First-principles data

With DFT-HSE06, we obtain for WSnO4 (space group Pnna) (+1.5% shear strain between [001] and [100]) an average nearest-neighbor distance of 1.889 Å, a shortest center-to-vertex distance in the Sn coordination polyhedron of 2.186 Å and a longest center-to-vertex distance in the Sn coordination polyhedron of 2.389 Å.
Calculations on tetragonal Cu3Ti2 (space group I4/mmm, no. 139) (under +0.75% shear between [001] and [100]) with DFT-PBEsol yield an average nearest-neighbor distance of 2.568 Å, a shortest center-to-vertex distance in the Ti coordination polyhedron of 2.596 Å and a longest center-to-vertex distance in the Ti coordination polyhedron of 3.090 Å.
With DFT-HSE06, we obtain for beta-SnS (+3% biaxial strain in (001), no Poisson relaxation) an average nearest-neighbor distance of 2.549 Å, a shortest center-to-vertex distance in the Sn coordination polyhedron of 2.549 Å and a longest center-to-vertex distance in the Sn coordination polyhedron of 2.944 Å.
With DFT-HSE06, we obtain for triclinic ordered KSn2Se0.5S3.5 (space group P1, no. 1) (+3% biaxial strain in (010), no Poisson relaxation) an average nearest-neighbor distance of 2.529 Å, a shortest center-to-vertex distance in the K coordination polyhedron of 3.263 Å and a longest center-to-vertex distance in the K coordination polyhedron of 4.129 Å.
With DFT-r2SCAN, we obtain for tetragonal ordered PbHf0.5Zr0.5O3 (space group P4/mmm, no. 123) (at the lattice parameters of Pb2HfTiO6) an average nearest-neighbor distance of 2.177 Å and a ⟨dNN⟩ (Zr site, 6-fold coordination) of 2.022 Å.
With DFT-r2SCAN, we obtain for Ba3SrAu2O (space group C2/m) (+1% uniaxial strain along [010], other dimensions held) an average nearest-neighbor distance of 2.895 Å, a shortest center-to-vertex distance in the Sr coordination polyhedron of 2.491 Å and a longest center-to-vertex distance in the Sr coordination polyhedron of 2.491 Å.
Calculations on tetragonal PdHf (space group P4/nmm, no. 129) (+3% biaxial strain in (110), no Poisson relaxation) with DFT-r2SCAN yield an average nearest-neighbor distance of 2.755 Å, a shortest center-to-vertex distance in the Hf coordination polyhedron of 2.755 Å and a longest center-to-vertex distance in the Hf coordination polyhedron of 3.453 Å.
Calculations on monoclinic AlGaBAs3 (space group Cm, no. 8) (at the lattice parameters of GaAlBP3) with DFT-r2SCAN yield an average nearest-neighbor distance of 2.130 Å.